Relaxed structures from a DFT study of these cases:
- the reaction YCl3* + NMe3(g) → YCl3(NMe3)* at a top Y atom (originally bonded to 5 O) on bare bixbyite Y2O3(111)
- the reaction YCl3(NMe3)* + 3 H* (on O) → Y vacancy holding 3 H + YCl3(NMe3)(g) at a top Y atom (originally bonded to 5 O) on bare bixbyite Y2O3(111)
- the reaction Y* + 3 HCl(g) + NMe3(g) → Y vacancy holding 3 H + YCl3(NMe3)(g) at a top Y atom (originally bonded to 5 O) on bare bixbyite Y2O3(111)
- the etch reaction 1/2 Y2O3(s) + 3 HCl(g) + NMe3(g) → YCl3(NMe3)(g) + 1.5 H2O(g) of bulk Y2O3 (Ia-3)
- a top Y atom (originally bonded to 5 O) carrying 3 Cl (the surface has 3 H on its O atoms) on bare bixbyite Y2O3(111)
- a top Y atom (originally bonded to 5 O) carrying 3 Cl and 1 NMe3 (the surface has 3 H on its O atoms) on bare bixbyite Y2O3(111)

They can include metastable forms and reference structures, such as a clean host or a free molecule. Learned potentials proposed many of the starting structures, and made any amorphous part.

A slab (C3Cl3H12NO72Y48), relaxed in r2SCAN+rVV10 with the first 40 atoms held:
139
Lattice="14.9658 0 0 -7.4829 12.9608 0 0 0 27.5" pbc="T T F"
O -0.028 6.558 6
O -1.793 9.699 6
O 1.81 9.658 6
O 3.585 6.307 6.317
O -3.818 6.697 6.316
O 0.222 12.912 6.317
O 9.199 3.11 6.449
O 7.665 6.412 6.45
O 10.955 0.029 6.457
O 5.573 3.434 6.451
O 2.027 3.454 6.459
O 9.457 9.473 6.458
Y -0.003 8.639 6.75
Y 7.278 2.026 6.811
Y 9.565 5.29 6.811
Y 5.596 5.64 6.811
Y -1.866 5.791 6.893
Y 3.394 8.45 6.894
Y -1.538 11.675 6.894
Y 11.103 2.109 7.04
Y 3.754 2.286 7.041
Y 1.62 5.534 7.039
Y 7.582 8.562 7.041
Y -3.504 8.785 7.039
Y 1.873 11.597 7.039
Y 0.318 2.337 7.259
Y -5.621 11.512 7.259
Y 5.294 12.068 7.259
O 1.976 0.774 7.368
O 13.301 1.325 7.368
O 7.161 10.857 7.368
O 5.379 0.816 7.641
O 11.563 4.25 7.64
O 5.496 7.889 7.642
O -0.355 4.382 7.806
O 3.86 10.463 7.805
O -3.515 11.071 7.805
O -1.696 7.598 8.076
O 1.743 7.694 8.076
O -0.058 10.624 8.076
O 7.548 2.288 8.988
O 5.67 5.288 8.969
O 9.194 5.389 8.983
O 11.006 1.901 9.227
O 3.607 2.486 9.208
O 7.824 8.549 9.209
O 1.973 5.153 9.355
O -4.066 8.654 9.35
O -5.804 11.648 9.436
O 2.064 12.14 9.365
O 5.534 12.147 9.444
O 0.261 2.094 9.461
Y 2.143 0.879 9.806
Y 10.991 4.157 9.84
Y 5.853 7.43 9.793
Y 7.185 10.656 9.805
Y 5.614 1.335 9.857
Y 13.089 1.373 9.922
Y -0.009 4.326 9.994
Y 7.476 4.292 10.039
Y -3.735 10.798 10.002
Y 3.737 10.785 9.997
Y 3.93 4.492 10.188
Y 1.79 7.302 10.184
Y 9.4 7.276 10.215
Y -2.153 7.755 10.191
Y 0.311 10.934 10.21
Y 9.106 1.193 10.271
O -0.291 6.529 10.595
O 2.018 9.48 10.647
O -1.71 9.942 10.557
O -2.008 3.484 10.726
O 5.487 9.426 10.654
O -3.446 12.947 10.682
O 7.195 0.034 10.82
O 11.347 6.161 10.798
O 3.913 6.763 10.791
O 5.669 3.314 11.006
O 9.263 3.37 11.091
O 7.377 6.34 11.099
O 1.676 1.034 11.943
O 7.517 10.987 11.96
O 13.071 0.928 12.146
O 0.364 4.247 12.23
O -3.981 10.529 12.22
O 3.837 11.136 12.17
O 9.607 0.87 12.413
O 3.406 4.401 12.398
O 9.571 7.823 12.384
O 0.258 10.696 12.546
O -1.962 7.853 12.627
O 1.595 7.403 12.746
Y -1.853 10.069 12.739
Y -0.332 6.334 12.766
Y 3.644 6.593 12.923
Y 2.224 9.707 12.931
Y 5.656 9.867 12.879
O 7.13 2.131 12.975
Y -1.491 3.121 12.954
Y 11.239 6.368 13.045
Y -3.939 12.791 12.979
Y 1.907 2.848 13.118
Y 9.044 9.933 13.133
Y -0.011 12.926 13.139
Y 0.05 0.037 13.194
Y 5.368 3.312 13.216
Y 7.807 6.617 13.205
Y 9.054 2.976 13.346
O 9.451 5.167 13.395
Y 3.825 12.908 13.366
O 4.055 8.591 13.51
O -1.997 5.149 13.574
O 5.617 5.724 13.635
O -1.968 12.09 13.576
O 3.822 1.923 13.691
O 7.306 8.674 13.745
O 0.092 2.068 14.024
O -5.705 11.919 14.015
O 5.78 11.811 14.261
O 2.521 11.358 14.458
H 5.869 5.572 14.565
Cl 11.468 2.426 14.705
H -4.104 9.31 15.207
H 5.815 11.615 15.202
H 2.035 11.738 15.199
Cl 7.249 4.178 15.371
H -1.937 8.28 15.419
H 9.376 8.323 15.448
Cl 8.532 0.853 15.48
N -3.773 7.252 15.522
H -1.825 6.548 15.801
C -4.55 8.47 15.757
H 9.582 5.954 15.978
C -2.395 7.461 15.979
H 11.181 5.223 16.076
C 10.612 6.13 16.285
H -4.558 8.756 16.819
H -2.363 7.709 17.049
H 10.642 6.336 17.364

A slab (C3Cl3H12NO72Y48), relaxed in r2SCAN+rVV10 with the first 40 atoms held:
139
Lattice="14.9658 0 0 -7.4829 12.9608 0 0 0 27.5" pbc="T T F"
O -0.028 6.558 6
O -1.793 9.699 6
O 1.81 9.658 6
O 3.585 6.307 6.317
O -3.818 6.697 6.316
O 0.222 12.912 6.317
O 9.199 3.11 6.449
O 7.665 6.412 6.45
O 10.955 0.029 6.457
O 5.573 3.434 6.451
O 2.027 3.454 6.459
O 9.457 9.473 6.458
Y -0.003 8.639 6.75
Y 7.278 2.026 6.811
Y 9.565 5.29 6.811
Y 5.596 5.64 6.811
Y -1.866 5.791 6.893
Y 3.394 8.45 6.894
Y -1.538 11.675 6.894
Y 11.103 2.109 7.04
Y 3.754 2.286 7.041
Y 1.62 5.534 7.039
Y 7.582 8.562 7.041
Y -3.504 8.785 7.039
Y 1.873 11.597 7.039
Y 0.318 2.337 7.259
Y -5.621 11.512 7.259
Y 5.294 12.068 7.259
O 1.976 0.774 7.368
O 13.301 1.325 7.368
O 7.161 10.857 7.368
O 5.379 0.816 7.641
O 11.563 4.25 7.64
O 5.496 7.889 7.642
O -0.355 4.382 7.806
O 3.86 10.463 7.805
O -3.515 11.071 7.805
O -1.696 7.598 8.076
O 1.743 7.694 8.076
O -0.058 10.624 8.076
O 7.513 2.29 8.963
O 5.675 5.278 8.987
O 9.21 5.417 8.971
O 11.03 1.877 9.19
O 3.62 2.484 9.219
O 7.828 8.573 9.202
O 2.029 12.137 9.349
O 1.986 5.148 9.372
O -4.052 8.655 9.358
O -5.791 11.649 9.436
O 5.518 12.151 9.448
O 0.276 2.099 9.457
Y 2.138 0.885 9.803
Y 10.995 4.147 9.819
Y 5.855 7.431 9.804
Y 7.176 10.657 9.814
Y 5.602 1.35 9.856
Y 13.104 1.383 9.902
Y 0.002 4.328 10.002
Y -3.743 10.788 10
Y 3.729 10.772 9.994
Y 9.09 1.233 10.111
Y 7.513 4.303 10.105
Y 3.946 4.495 10.227
Y 1.8 7.291 10.218
Y 9.376 7.288 10.211
Y -2.166 7.733 10.191
Y 0.289 10.964 10.226
O -0.313 6.527 10.622
O -1.714 9.909 10.59
O -1.996 3.498 10.705
O 5.472 9.445 10.657
O 1.958 9.497 10.655
O -3.433 12.933 10.681
O 3.915 6.773 10.795
O 7.227 0.119 10.946
O 9.311 3.333 10.946
O 11.317 6.136 10.851
O 5.712 3.248 11.05
O 7.454 6.383 11.043
O 1.691 1.034 11.95
O 7.579 10.971 11.94
O 13.077 0.992 12.108
O 3.728 11.142 12.151
O 9.697 0.939 12.297
H 9.677 1.919 12.305
O 0.327 4.25 12.254
O -3.915 10.586 12.27
O 3.348 4.399 12.411
O 9.599 7.813 12.411
O 0.179 10.751 12.551
O 1.584 7.403 12.722
O -2.036 7.851 12.706
Y -0.342 6.327 12.792
Y -1.86 10.016 12.756
Y -1.516 3.128 12.944
Y 2.18 9.704 12.908
Y 5.646 9.94 12.944
Y -4.037 12.848 12.916
Y 11.139 6.279 13.016
Y 3.783 6.58 12.967
Y 1.891 2.85 13.149
Y 9.043 9.93 13.146
Y 7.732 0.072 13.199
Y 5.382 3.4 13.247
Y 7.644 6.662 13.225
O 5.72 5.641 13.305
Y 7.467 12.954 13.274
O 7.349 2.303 13.414
Y 4.032 12.865 13.364
O 3.999 8.649 13.549
O -2.065 5.152 13.585
O 3.827 1.904 13.679
O 7.298 8.722 13.749
O 9.265 5.267 13.914
O -1.907 12.178 13.854
O 0.048 2.076 14.031
O -5.68 11.93 14.013
O 5.754 11.831 14.064
O 2.133 11.734 14.228
Cl 11.261 2.395 14.619
Y 8.624 3.356 14.768
H -1.989 12.493 14.763
H 1.939 11.917 15.156
Cl 8.225 0.811 15.939
Cl 6.289 4.006 15.879
H 11.343 4.839 16.392
H 9.351 6.26 16.421
N 9.444 4.286 17.128
H 11.299 3.296 17.248
C 10.909 4.311 17.243
H 7.867 5.68 17.2
C 8.954 5.668 17.247
H 9.258 2.462 18.158
H 7.806 3.472 18.164
C 8.893 3.485 18.233
H 11.212 4.815 18.173
H 9.28 6.112 18.198
H 9.192 3.907 19.203

A slab (C3Cl3H12NO72Y48), relaxed in r2SCAN+rVV10 with the first 40 atoms held:
139
Lattice="14.9658 0 0 -7.4829 12.9608 0 0 0 27.5" pbc="T T F"
O -0.028 6.558 6
O -1.793 9.699 6
O 1.81 9.658 6
O 3.585 6.307 6.317
O -3.818 6.697 6.316
O 0.222 12.912 6.317
O 9.199 3.11 6.449
O 7.665 6.412 6.45
O 10.955 0.029 6.457
O 5.573 3.434 6.451
O 2.027 3.454 6.459
O 9.457 9.473 6.458
Y -0.003 8.639 6.75
Y 7.278 2.026 6.811
Y 9.565 5.29 6.811
Y 5.596 5.64 6.811
Y -1.866 5.791 6.893
Y 3.394 8.45 6.894
Y -1.538 11.675 6.894
Y 11.103 2.109 7.04
Y 3.754 2.286 7.041
Y 1.62 5.534 7.039
Y 7.582 8.562 7.041
Y -3.504 8.785 7.039
Y 1.873 11.597 7.039
Y 0.318 2.337 7.259
Y -5.621 11.512 7.259
Y 5.294 12.068 7.259
O 1.976 0.774 7.368
O 13.301 1.325 7.368
O 7.161 10.857 7.368
O 5.379 0.816 7.641
O 11.563 4.25 7.64
O 5.496 7.889 7.642
O -0.355 4.382 7.806
O 3.86 10.463 7.805
O -3.515 11.071 7.805
O -1.696 7.598 8.076
O 1.743 7.694 8.076
O -0.058 10.624 8.076
O 7.522 2.283 8.979
O 5.654 5.287 8.98
O 9.213 5.442 8.958
O 11.035 1.886 9.208
O 3.611 2.487 9.214
O 7.829 8.57 9.197
O 2.034 12.143 9.35
O 1.99 5.157 9.372
O -4.048 8.658 9.357
O -5.798 11.647 9.434
O 0.279 2.105 9.457
O 5.513 12.144 9.453
Y 2.138 0.882 9.801
Y 10.998 4.155 9.816
Y 5.865 7.426 9.795
Y 7.176 10.653 9.79
Y 5.625 1.344 9.851
Y 13.097 1.383 9.904
Y 0.003 4.325 10.003
Y -3.741 10.793 9.998
Y 3.706 10.791 9.997
Y 7.522 4.291 10.075
Y 3.954 4.475 10.196
Y 1.799 7.297 10.202
Y 9.382 7.289 10.208
Y -2.154 7.744 10.186
Y 0.288 10.992 10.211
Y 9.143 1.258 10.292
O -0.294 6.538 10.637
O 5.478 9.433 10.645
O -1.716 9.917 10.592
O -1.986 3.502 10.709
O 1.942 9.492 10.657
O -3.448 12.933 10.683
O 11.334 6.153 10.837
O 3.92 6.781 10.824
O 7.168 0.093 10.926
O 9.31 3.407 10.933
O 5.702 3.26 11.038
O 7.448 6.387 11.04
O 1.679 1.023 11.948
O 7.577 10.938 11.935
O 13.072 0.967 12.099
O 3.765 10.957 12.2
O 9.654 0.569 12.281
O 0.339 4.249 12.259
O -3.934 10.57 12.262
O 3.34 4.388 12.405
O 9.598 7.81 12.418
O 0.192 10.708 12.566
O -2.015 7.849 12.714
Y -0.331 6.32 12.802
O 1.635 7.412 12.77
Y -1.871 10.016 12.756
Y -1.525 3.109 12.936
Y 3.762 6.454 12.935
Y 2.105 9.702 12.913
Y 5.717 9.973 12.878
Y -4.038 12.834 12.915
Y 11.157 6.281 12.996
Y 1.88 2.826 13.147
Y 7.777 0.053 13.156
Y 5.409 3.362 13.241
Y 7.658 6.633 13.213
Y 9.051 9.916 13.158
O 7.334 2.272 13.324
O 5.705 5.639 13.316
Y 3.943 12.812 13.329
Y 7.446 12.951 13.271
O -2.049 5.147 13.575
O 3.826 1.899 13.672
O 9.305 5.244 13.818
O 7.277 8.694 13.758
O 4.04 8.585 13.891
O -1.947 12.12 13.857
O 0.045 2.066 14.03
O 5.763 11.788 14.028
O -5.692 11.919 14.006
O 2.25 11.491 14.364
Cl 11.355 2.306 14.641
Y 8.753 3.269 14.557
H 4.316 8.637 14.812
H -1.969 12.444 14.765
H 1.976 11.734 15.255
Cl 8.324 0.779 15.842
Cl 6.455 3.965 15.796
H 11.474 4.963 16.151
H 9.41 6.292 16.258
N 9.623 4.32 16.939
C 11.085 4.439 17.027
H 11.54 3.453 17.058
H 7.972 5.623 17.051
C 9.059 5.669 17.082
H 11.369 4.992 17.935
H 9.572 2.482 17.957
H 8.064 3.404 18.01
H 9.376 6.12 18.034
C 9.149 3.481 18.051
H 9.448 3.911 19.018

A slab (C3Cl3H12NO72Y48), relaxed in r2SCAN+rVV10 with the first 40 atoms held:
139
Lattice="14.9658 0 0 -7.4829 12.9608 0 0 0 27.5" pbc="T T F"
O -0.028 6.558 6
O -1.793 9.699 6
O 1.81 9.658 6
O 3.585 6.307 6.317
O -3.818 6.697 6.316
O 0.222 12.912 6.317
O 9.199 3.11 6.449
O 7.665 6.412 6.45
O 10.955 0.029 6.457
O 5.573 3.434 6.451
O 2.027 3.454 6.459
O 9.457 9.473 6.458
Y -0.003 8.639 6.75
Y 7.278 2.026 6.811
Y 9.565 5.29 6.811
Y 5.596 5.64 6.811
Y -1.866 5.791 6.893
Y 3.394 8.45 6.894
Y -1.538 11.675 6.894
Y 11.103 2.109 7.04
Y 3.754 2.286 7.041
Y 1.62 5.534 7.039
Y 7.582 8.562 7.041
Y -3.504 8.785 7.039
Y 1.873 11.597 7.039
Y 0.318 2.337 7.259
Y -5.621 11.512 7.259
Y 5.294 12.068 7.259
O 1.976 0.774 7.368
O 13.301 1.325 7.368
O 7.161 10.857 7.368
O 5.379 0.816 7.641
O 11.563 4.25 7.64
O 5.496 7.889 7.642
O -0.355 4.382 7.806
O 3.86 10.463 7.805
O -3.515 11.071 7.805
O -1.696 7.598 8.076
O 1.743 7.694 8.076
O -0.058 10.624 8.076
O 7.514 2.294 8.966
O 5.663 5.28 8.991
O 9.196 5.426 8.976
O 11.031 1.882 9.196
O 3.623 2.49 9.222
O 7.818 8.555 9.21
O 2.042 12.14 9.347
O 1.993 5.154 9.378
O -4.064 8.644 9.355
O -5.8 11.648 9.432
O 5.526 12.152 9.447
O 0.273 2.107 9.456
Y 2.138 0.879 9.822
Y 10.995 4.144 9.823
Y 5.846 7.441 9.799
Y 7.178 10.66 9.816
Y 5.604 1.329 9.853
Y 13.104 1.383 9.908
Y 0 4.331 9.998
Y -3.742 10.797 10.003
Y 3.733 10.781 9.995
Y 9.089 1.224 10.145
Y 7.515 4.286 10.092
Y 3.949 4.485 10.225
Y 1.791 7.301 10.198
Y 9.381 7.287 10.202
Y -2.164 7.757 10.199
Y 0.296 10.965 10.225
O -0.305 6.544 10.62
O 1.988 9.486 10.648
O -1.713 9.926 10.57
O -1.992 3.507 10.705
O 5.476 9.442 10.661
O -3.44 12.935 10.671
O 11.316 6.14 10.85
O 3.919 6.767 10.825
O 7.225 0.111 10.91
O 9.304 3.346 10.948
O 5.716 3.251 11.074
O 7.39 6.359 11.105
O 1.686 1.047 11.949
O 7.57 10.978 11.944
O 13.074 0.998 12.115
O 0.351 4.264 12.247
O -3.963 10.541 12.228
O 3.749 11.144 12.157
O 9.668 0.891 12.319
H 9.64 1.864 12.381
O 3.429 4.415 12.448
O 9.588 7.795 12.408
O 0.234 10.707 12.52
O 1.594 7.393 12.746
O -2.047 7.838 12.7
Y -0.355 6.34 12.79
Y -1.853 10.093 12.759
Y -1.501 3.124 12.938
Y 2.197 9.732 12.915
Y 11.187 6.292 13.014
Y 3.665 6.62 12.957
Y 5.659 9.957 12.95
Y -3.934 12.803 12.973
Y 1.89 2.842 13.136
Y 9.058 9.968 13.149
Y 7.771 6.732 13.214
Y 0.097 12.956 13.241
Y 0.003 0 13.278
Y 5.365 3.278 13.256
O 7.343 2.316 13.44
Y 4.013 12.865 13.386
O -2.045 5.147 13.586
O 4.023 8.633 13.552
O -1.902 12.159 13.55
O 3.814 1.911 13.691
O 5.712 5.695 13.672
O 7.316 8.732 13.773
O 0.062 2.087 14.035
O 9.28 5.291 13.952
O -5.673 11.928 14.023
O 5.758 11.84 14.068
O 2.157 11.664 14.269
Cl 11.286 2.434 14.583
H 5.782 5.554 14.634
Y 8.654 3.333 14.768
H 1.97 11.855 15.195
Cl 6.247 3.93 15.943
Cl 8.399 0.869 15.952
H 11.308 4.862 16.364
H 9.315 6.268 16.404
N 9.424 4.303 17.13
H 11.286 3.324 17.229
C 10.89 4.337 17.224
H 7.841 5.689 17.207
C 8.929 5.683 17.24
H 11.204 4.848 18.145
H 9.267 2.492 18.187
H 7.808 3.49 18.204
H 9.261 6.139 18.183
C 8.896 3.513 18.254
H 9.206 3.953 19.212

A slab (C3Cl3H12NO72Y48), relaxed in r2SCAN+rVV10 with the first 40 atoms held:
139
Lattice="14.9658 0 0 -7.4829 12.9608 0 0 0 27.5" pbc="T T F"
O -0.028 6.558 6
O -1.793 9.699 6
O 1.81 9.658 6
O 3.585 6.307 6.317
O -3.818 6.697 6.316
O 0.222 12.912 6.317
O 9.199 3.11 6.449
O 7.665 6.412 6.45
O 10.955 0.029 6.457
O 5.573 3.434 6.451
O 2.027 3.454 6.459
O 9.457 9.473 6.458
Y -0.003 8.639 6.75
Y 7.278 2.026 6.811
Y 9.565 5.29 6.811
Y 5.596 5.64 6.811
Y -1.866 5.791 6.893
Y 3.394 8.45 6.894
Y -1.538 11.675 6.894
Y 11.103 2.109 7.04
Y 3.754 2.286 7.041
Y 1.62 5.534 7.039
Y 7.582 8.562 7.041
Y -3.504 8.785 7.039
Y 1.873 11.597 7.039
Y 0.318 2.337 7.259
Y -5.621 11.512 7.259
Y 5.294 12.068 7.259
O 1.976 0.774 7.368
O 13.301 1.325 7.368
O 7.161 10.857 7.368
O 5.379 0.816 7.641
O 11.563 4.25 7.64
O 5.496 7.889 7.642
O -0.355 4.382 7.806
O 3.86 10.463 7.805
O -3.515 11.071 7.805
O -1.696 7.598 8.076
O 1.743 7.694 8.076
O -0.058 10.624 8.076
O 5.634 5.278 8.944
O 7.624 2.288 9.02
O 9.219 5.334 9.003
O 3.636 2.458 9.21
O 7.812 8.553 9.211
O 10.937 1.99 9.27
O 2.004 5.108 9.334
O 0.258 2.071 9.436
O -4.055 8.631 9.355
O -5.815 11.678 9.438
O 2.028 12.15 9.384
O 5.512 12.153 9.444
Y 5.589 1.298 9.832
Y 11.155 4.275 9.751
Y 5.78 7.472 9.824
Y 2.125 0.891 9.884
Y 13.112 1.386 9.863
Y 7.341 4.376 9.893
Y 7.197 10.646 9.852
Y 0.034 4.285 10.023
Y -3.754 10.778 10.01
Y 3.728 10.776 10.019
Y 3.915 4.465 10.199
Y 1.832 7.25 10.225
Y 9.387 7.274 10.232
Y -2.059 7.74 10.211
Y 0.247 10.87 10.242
Y 9.106 1.089 10.289
O -0.244 6.423 10.613
O 1.978 9.472 10.59
O -1.75 9.927 10.608
O 4.031 0 10.708
O 12.942 3.489 10.69
O 5.451 9.46 10.673
O -3.581 6.217 10.847
O 7.167 0.034 10.873
O 3.931 6.685 10.858
O 5.798 3.215 11.026
O 7.313 6.342 11.017
Cl 9.308 3.819 11.721
O 13.192 0.945 12.008
O 1.648 1.105 12.038
O 7.601 10.878 11.984
O 0.252 4.057 12.226
O -4.058 10.531 12.16
O 3.669 11.107 12.199
O 3.413 4.25 12.277
O 9.461 7.621 12.389
O 9.485 0.846 12.473
O 1.629 7.412 12.537
O -1.76 7.783 12.557
O 0.187 10.619 12.568
Y 2.168 9.577 12.84
Y -0.162 6.156 12.86
Y -2.017 9.99 12.871
Y -1.761 3.099 12.954
Y 5.608 9.918 12.98
Y -4.001 12.827 13.009
Y 3.627 6.406 13.119
Y -3.557 6.696 13.104
Y -0.078 12.815 13.101
Y 5.414 3.279 13.199
Y 7.5 6.65 13.19
Y 7.52 12.807 13.152
Y 11.567 0.034 13.27
Y 1.927 3.007 13.278
Y 9.17 9.796 13.304
O 4 8.518 13.534
O -2.076 5.172 13.567
O 5.679 5.454 13.603
O -2.028 12.066 13.598
O 7.243 8.64 13.75
O 3.803 1.944 13.787
O 7.212 2.036 13.756
O 11.462 2.15 14.033
O 5.755 11.85 14.026
Y 9.336 2.464 14.05
O -5.691 11.87 14.052
O -0.061 2.034 14.264
O -3.749 8.77 14.334
O 1.806 5.208 14.361
Cl 9.413 5.276 14.698
Cl 1.994 11.802 14.92
H -0.281 1.946 15.196
H 1.723 5.322 15.311
H -3.639 8.815 15.288
H 6.865 1.619 16.333
H 7.979 0.244 16.453
N 8.888 2.141 16.606
H 10.311 0.602 16.822
C 7.749 1.233 16.842
H 7.703 3.879 16.769
H 10.945 2.243 17.044
C 10.098 1.586 17.239
H 9.412 4.106 17.168
C 8.569 3.425 17.251
H 7.55 1.15 17.919
H 9.956 1.489 18.324
H 8.34 3.266 18.314

A molecule (C3Cl3H9NY), relaxed in r2SCAN+rVV10:
17
C3Cl3H9NY
Y -2.033 0.188 0.767
Cl -2.609 -2.214 0.643
Cl -1.421 1.15 2.962
Cl -2.869 1.7 -1.002
N 0.201 -0.018 -0.076
C 0.148 -0.591 -1.435
C 0.822 1.32 -0.115
C 0.966 -0.907 0.819
H -0.43 0.067 -2.084
H -0.33 -1.57 -1.397
H 1.16 -0.7 -1.842
H 1.848 1.253 -0.494
H 0.839 1.741 0.89
H 0.241 1.971 -0.768
H 1.994 -1.02 0.456
H 0.489 -1.886 0.852
H 0.985 -0.482 1.822
